A surface Ru atom (bonded to H, O and 9 Ru; 1.1 Å below the adsorbate-free surface's top heavy atom; one of 2 alike) beside adsorbed atomic H on Ru(0001) slab with an ordered (2×2) overlayer of O adatoms in threefold hcp positions (¼ monolayer) (θ = 0.99 nm⁻²) was studied in r²SCAN on r²SCAN+rVV10 geometries, where its Bader charge on Ru in the ground state equals 0.28 e and its atoms-in-molecules (AIM) charge on Ru with the core vacancy present and its charge counted equals -0.04 e.